DFT results

With DFT-PBEsol, we obtain for a neutral Al vacancy (next to 8 Al and 4 Ta) in TiTaAl4 (I-4m2) (24-atom cell) a density of states within about 0.4 eV of the Fermi level of 0.488 states/eV per atom.

Calculations on Se<sub>Cl</sub> (site 2 of 2) in ordered CsCl<sub>0.75</sub>Br<sub>0.25</sub> (Cmmm, orthorhombic) (1 in 12) with hybrid DFT (HSE06) yield a lattice constant a of 10.08 Å, a lattice constant b of 14.29 Å, a lattice constant c of 5.067 Å, a mean distance from the doped site to its 6 nearest neighbours of 3.684 Å and a change in volume per atom of 1.115 %.

With DFT-PBEsol, we obtain for a neutral N vacancy (next to 1 Ga, 1 Sc and 2 Y) in YSc2GaN4 (Pm) (32-atom cell) (remark: doubtful: the moment doesn't fit the electron count, so bands are partly filled on this k-mesh) a net spin moment of the cell of 0.852 μB and a largest spin moment on one atom of 0.051 μB.

With DFT-PBEsol, we obtain for CaLa<sub>2</sub>Zn (Immm, orthorhombic) a volume of 29.8 Å³/atom.

Calculations on Zn<sub>Ga</sub> (site 2 of 2) in Sc<sub>3</sub>Ga<sub>2</sub>Al<sub>3</sub>N<sub>8</sub> (P3m1, trigonal) (1 in 6) with r²SCAN+rVV10 (remark: doubtful: the moment doesn't fit the electron count, so bands are partly filled on this k-mesh) yield a net spin moment of the cell of 0.750 μB and a largest spin moment on one atom of 0.130 μB.

With DFT (r2SCAN), we obtain for Au<sub>4</sub>In<sub>7</sub>Bi (P-43m, cubic) a lattice constant a of 6.647 Å.

Calculations on Cu<sub>Ru</sub> in MgLaRu<sub>2</sub>Ge<sub>2</sub> (P4mm, tetragonal) (1 in 8) with DFT-PBEsol yield a substitution energy of 1.06 eV.

Calculations on a sheet of Zr2TiMoSe8 (C2/m) (1 layer) with DFT (LDA) (remark: doubtful: it includes the strain energy of another functional's geometry) yield an energy of formation of -0.95 eV/atom.

With DFT-PBEsol, we obtain for Va<sub>N</sub><sup>0</sup> (next to 2 Hf and 4 Zr) in ordered Hf<sub>0.5</sub>Zr<sub>1.5</sub>N (P-3m1, trigonal) (36-atom cell, from the pure elements) a defect formation energy of 4.05 eV.

With DFT-PBEsol, we obtain for a (100)-oriented surface of TaNiP (Pnma, orthorhombic) (9.1 Å film) a work function of 4.98 eV.

Calculations on a neutral Al vacancy (site 2 of 4) in Hf3NbAl8 (R3m) (48-atom cell) with DFT (r2SCAN) yield a density of states within about 0.4 eV of the Fermi level of 0.331 states/eV per atom.

With BLYP, we obtain for a La-for-Sr substitution in Sr2TiAlO6 (#225) (1 in 8) a density of states within about 0.4 eV of the Fermi level of 0.407 states/eV per atom.

Calculations on Va<sub>S</sub><sup>0</sup> (next to 1 Cd and 3 Zn) in CdZn<sub>2</sub>S<sub>2</sub>Te (P3m1, trigonal) (24-atom cell) with DFT (r2SCAN) yield a mean outward shift of the defect site's first shell of neighbours of -0.013 Å and a largest shift of a host atom of 0.791 Å.

Calculations on Cs4CdNi3F12 (R-3m) with HLE16 yield a largest spin moment on one atom of 1.622 μB.

Calculations on K<sub>i</sub><sup>0</sup> in K<sub>2</sub>SnTeO<sub>6</sub> (R3, rhombohedral) (40-atom cell, from the pure elements) with AM05 (remark: doubtful: it includes the strain energy of another functional's geometry) yield a defect formation energy of 0.10 eV.

Calculations on a (100)-oriented surface of CaNiAgGe (P4/nmm, tetragonal) (9.8 Å film) with MS1 yield a work function of 3.28 eV.